* a free-standing (-111) film of 6 cation layers cut from monoclinic (P21/c) HfO2, bare, doped with 1 Si for Hf per 44 Å² cell, dopants in the middle layers: r2SCAN+rVV10 (remark: not checked against measurements) Si dopant formation energy with α-cristobalite as the source and m-HfO₂ as the sink 2.142 eV per Si, absolute value of the change in the vacuum potential jump on dopant incorporation 0.08 eV